Computed values

Task: estimate the HSE06 on r2SCAN geometries result for one excess K atom in amorphous Si-rich silicon nitride (SiN) hydrogenated to 13 at.% H (charge +1, mean over cells) (remark: not checked against measurements; the glass is a bond-switching model; a lower path may be missing).
Answer: overall barrier to travel 10 Å from the most stable position 5.70 eV

Task: estimate the r2SCAN meta-GGA result for one extra Al atom in 7% F fluorosilicate glass (SiOF) (charge 0, mean over cells) (remark: not checked against measurements; the glass is a bond-switching model; charge or spin leaves the guest in some cells).
Answer: overall barrier to travel 10 Å from the most stable position 2.71 eV

Task: estimate the r2SCAN+rVV10 on r2SCAN geometries result for an additional calcium atom in the amorphous InGaZnO4 matrix (charge +2, mean over cells) (remark: not checked against measurements; a learned potential made the glass; a lower path may be missing).
Answer: overall barrier to travel 10 Å from the most stable position 2.98 eV

Task: estimate the DD-PBE0 on r2SCAN geometries result for ruthenium interstitial in hydrogenated silicon nitride glass (SiN:H), 20 at.% hydrogen (charge 0, mean over cells) (remark: not checked against measurements; the glass is a bond-switching model; a lower path may be missing; an electronic state is unsure).
Answer: overall barrier to travel 10 Å from the most stable position 3.10 eV

Q: What does HSE06 on r2SCAN geometries give for an extra Cu atom in amorphous MgSiO3 (charge 0, mean over cells) (remark: not checked against measurements; a learned potential made the glass)?
A: The overall barrier to travel 10 Å from the most stable position is 1.77 eV.

Q: What does HSE06 on r2SCAN geometries give for an additional cobalt atom in the amorphous HfSiO4 matrix (charge +2, mean over cells) (remark: not checked against measurements; a learned potential made the glass)?
A: The overall barrier to travel 10 Å from the most stable position is 1.73 eV.

Q: What does PBEsol on r2SCAN geometries give for antimony interstitial in hydrogenated silicon nitride glass (SiN:H), 20 at.% hydrogen (charge 0, mean over cells) (remark: not checked against measurements; the glass is a bond-switching model; a lower path may be missing)?
A: The overall barrier to travel 10 Å from the most stable position is 3.42 eV.

Task: estimate the r2SCAN meta-GGA result for an extra Rh atom in organosilicate glass (SiCOH) with one methyl group to each Si (charge 0, mean over cells) (remark: not checked against measurements; the glass is a bond-switching model).
Answer: overall barrier to travel 10 Å from the most stable position 1.34 eV

Q: What does PBEsol on r2SCAN geometries give for an additional magnesium atom in the amorphous Al3O3N matrix (charge +2, mean over cells) (remark: not checked against measurements; a learned potential made the glass; a lower path may be missing)?
A: The overall barrier to travel 10 Å from the most stable position is 2.38 eV.

Q: What does HSE06 on r2SCAN geometries give for an additional potassium atom in the amorphous SrTiO3 matrix (charge +1, mean over cells) (remark: not checked against measurements; a learned potential made the glass; a lower path may be missing)?
A: The overall barrier to travel 10 Å from the most stable position is 2.12 eV.

Task: estimate the r2SCAN+rVV10 on r2SCAN geometries result for an additional potassium atom in the amorphous Ga2O3 matrix (charge +1, mean over cells) (remark: not checked against measurements; a learned potential made the glass; a lower path may be missing).
Answer: overall barrier to travel 10 Å from the most stable position 3.46 eV

Q: What does HSE06 on r2SCAN geometries give for interstitial La in a-SiCN:H with 39 at.% H (charge +1, mean over cells) (remark: not checked against measurements; the glass is a bond-switching model; a lower path may be missing)?
A: The overall barrier to travel 10 Å from the most stable position is 4.20 eV.

Task: estimate the r2SCAN meta-GGA result for an extra Sr atom in hydrogenated amorphous silicon nitride (SiN:H) with 20% H (charge 0, mean over cells) (remark: not checked against measurements; the glass is a bond-switching model; a lower path may be missing; the guest binds to a flaw of the glass in some cells).
Answer: overall barrier to travel 10 Å from the most stable position 3.64 eV

Q: What does r2SCAN meta-GGA give for one additional Zn atom in a low-density amorphous SiO2 network (charge 0, mean over cells) (remark: not checked against measurements; the glass is a bond-switching model)?
A: The overall barrier to travel 10 Å from the most stable position is 0.30 eV.

Task: estimate the PBEsol on r2SCAN geometries result for interstitial K in a-SiCN:H with 21 at.% H (charge 0, mean over cells) (remark: not checked against measurements; the glass is a bond-switching model; charge or spin leaves the guest in some cells; the guest binds to a flaw of the glass in some cells; a lower path may be missing).
Answer: overall barrier to travel 10 Å from the most stable position 2.53 eV

Q: What does r2SCAN meta-GGA give for an added sodium atom in amorphous SiO2 with OH/Si = 1/6 (charge +1, mean over cells) (remark: not checked against measurements; the glass is a bond-switching model)?
A: The overall barrier to travel 10 Å from the most stable position is 0.60 eV.

Q: What does r2SCAN+rVV10 on r2SCAN geometries give for a single Li interstitial in borosilicate glass containing four B per 15 Si atoms (charge +1, mean over cells) (remark: not checked against measurements; the glass is a bond-switching model)?
A: The overall barrier to travel 10 Å from the most stable position is 0.63 eV.

Q: What does r2SCAN meta-GGA give for an extra Ru atom in organosilicate glass (SiCOH) with two methyl groups to three Si (charge +1, mean over cells) (remark: not checked against measurements; the glass is a bond-switching model)?
A: The overall barrier to travel 10 Å from the most stable position is 0.68 eV.

Task: estimate the r2SCAN+rVV10 on r2SCAN geometries result for an additional lanthanum atom in the amorphous Ta2O5 matrix (charge +3, mean over cells) (remark: not checked against measurements; a learned potential made the glass; a lower path may be missing).
Answer: overall barrier to travel 10 Å from the most stable position 3.40 eV

Task: estimate the r2SCAN meta-GGA result for an additional ruthenium atom in the amorphous Nb2O5 matrix (charge 0, mean over cells) (remark: not checked against measurements; a learned potential made the glass).
Answer: overall barrier to travel 10 Å from the most stable position 2.27 eV

Q: What does HSE06 on r2SCAN geometries give for a single Cu interstitial in borosilicate glass containing four B per 15 Si atoms (charge +1, mean over cells) (remark: not checked against measurements; the glass is a bond-switching model)?
A: The overall barrier to travel 10 Å from the most stable position is 0.79 eV.

Task: estimate the HSE06 on r2SCAN geometries result for one extra Mo atom in porous carbon-doped silicon oxide (SiCOH) with two methyl groups for each three Si (charge +1, mean over cells) (remark: not checked against measurements; the glass is a bond-switching model; an electronic state is unsure; a saddle is unconfirmed; a lower path may be missing).
Answer: overall barrier to travel 10 Å from the most stable position 2.30 eV

Q: What does HSE06 on r2SCAN geometries give for an additional molybdenum atom in the amorphous HfSiO4 matrix (charge 0, mean over cells) (remark: not checked against measurements; a learned potential made the glass; charge or spin leaves the guest in some cells; an electronic state is unsure)?
A: The overall barrier to travel 10 Å from the most stable position is 2.12 eV.

Q: What does r2SCAN+rVV10 on r2SCAN geometries give for an additional copper atom in the amorphous TiO2 matrix (charge +2, mean over cells) (remark: not checked against measurements; a learned potential made the glass; a lower path may be missing)?
A: The overall barrier to travel 10 Å from the most stable position is 1.98 eV.

Task: estimate the r2SCAN+rVV10 on r2SCAN geometries result for an extra Al atom in amorphous Na2Si2O5 (charge 0, mean over cells) (remark: not checked against measurements; a learned potential made the glass; charge or spin leaves the guest in some cells; a saddle is unconfirmed; a lower path may be missing).
Answer: overall barrier to travel 10 Å from the most stable position 3.99 eV

Task: estimate the HSE06 on r2SCAN geometries result for an additional potassium atom in the amorphous Zr2Al2O7 matrix (charge +1, mean over cells) (remark: not checked against measurements; a learned potential made the glass; a lower path may be missing).
Answer: overall barrier to travel 10 Å from the most stable position 3.81 eV

Task: estimate the r2SCAN meta-GGA result for an extra Sc atom in amorphous SiO2 (charge +1, mean over cells) (remark: this method missed its lab check; a learned potential made the glass; an electronic state is unsure; a lower path may be missing).
Answer: overall barrier to travel 10 Å from the most stable position 3.00 eV

Task: estimate the r2SCAN meta-GGA result for an additional molybdenum atom in the amorphous Zr2Al2O7 matrix (charge 0, mean over cells) (remark: not checked against measurements; a learned potential made the glass).
Answer: overall barrier to travel 10 Å from the most stable position 3.86 eV

Task: estimate the DD-PBE0 on r2SCAN geometries result for one extra Ca atom in 7% F fluorosilicate glass (SiOF) (charge +2, mean over cells) (remark: not checked against measurements; the glass is a bond-switching model).
Answer: overall barrier to travel 10 Å from the most stable position 0.98 eV

Task: estimate the PBEsol on r2SCAN geometries result for an additional aluminum atom in the amorphous Si4O5N2 matrix (charge 0, mean over cells) (remark: not checked against measurements; a learned potential made the glass; charge or spin leaves the guest in some cells; a lower path may be missing).
Answer: overall barrier to travel 10 Å from the most stable position 3.24 eV

Task: estimate the PBEsol on r2SCAN geometries result for an additional scandium atom in the amorphous InGaZnO4 matrix (charge +3, mean over cells) (remark: not checked against measurements; a learned potential made the glass; a lower path may be missing).
Answer: overall barrier to travel 10 Å from the most stable position 2.88 eV

Q: What does HSE06 on r2SCAN geometries give for an extra Al atom in amorphous MgAl2O4 (charge 0, mean over cells) (remark: not checked against measurements; a learned potential made the glass; charge or spin leaves the guest in some cells; an electronic state is unsure)?
A: The overall barrier to travel 10 Å from the most stable position is 2.30 eV.